Calculated properties

Ac2 Dy1 Te6 Tl3 (space group C2/m) was studied in DFT-HSE06 (remark: 4f levels left out), where its theoretical E_gap equals 1.46 eV.
C12H10N2 (space group Pc) was studied in r²SCAN+rVV10, where its electron mass 5° off the a-axis equals 0.63 mₑ, its effective electron mass in the b direction equals 3.1 mₑ and its effective mass of electrons at an angle of 5° to the normal of the ab plane equals 6.2 mₑ.
Within r²SCAN + SOC, Al1 Hg1 I1 O6 (space group P-31c) is found to have a hole-band spin splitting of 0.00 meV, a coefficient α of the SOC-induced valence-band spin splitting of 0.00 eV Å, an energy separation of the spin-split conduction bands of 0.00 meV and a spin-splitting parameter α of the conduction band of 0.00 eV Å.
TaNi4Au (space group F-43m) was studied in DFT-r2SCAN, where its interband ε_2 at 3 eV equals 20 and its interband ε_2 at 5 eV equals 7.8.
Ag1 In5 Sn1 (space group C2/c) was studied in DFT-r2SCAN, where its maximum ρλ over the transport axes equals 15.2 ×10⁻¹⁶ Ω m².
Within r²SCAN+rVV10, Ag3 Cl2 Po2 (space group C2/m) is found to have a mean interband ε″ (800–2500 nm) of 7.7.
Within DFT-r2SCAN, Bi2 Mg8 Pt1 (space group C2/m) is found to have a ΔE_f of -0.28 eV/atom.
O5 Ti1 U1 (space group C2/c) was studied in DFT-r2SCAN, where its theoretical min. direct gap equals 2.17 eV and its theoretical band-gap energy (incl. SOC) equals 1.73 eV.
Mg1 Pd3 Sb1 (space group P2/m) was studied in DFT-r2SCAN, where its interband ε_2 at 3 eV equals 10 and its interband ε_2 at 5 eV equals 4.9.
NaGdAs2O7 (space group C2) was studied in DFT-r2SCAN, where its average electron effective mass equals 0.51 mₑ.
Ge2 S3 Sb1 (space group P21/m) was studied in r²SCAN+rVV10, where its interband ε_2 at 3 eV equals 12 and its interband ε_2 at 5 eV equals 12.
Within DFT-r2SCAN, Ba1 Pd1 Pt1 Zn1 (space group R3m) is found to have a ΔE_f of -0.68 eV/atom.